DFT results

| compound | case | method | remark | energy of molecular adsorption, with negative values meaning bound [eV] |
|---|---|---|---|---|
| amorphous SiO2 with 4.1 OH/nm² | pentakis(dimethylamido)tantalum adsorbed on a full inhibitor layer of (dimethylamino)trimethylsilane (bound by SiMe3(NMe2) + H* → SiC3H9* + C2H7N; 2.8 per nm²), in-plane cell area 1.45 nm² | optB88-vdW//r2SCAN+rVV10 | not checked against measurements; one patch of a glass that a learned potential made; the slab has a lower form | -0.94 |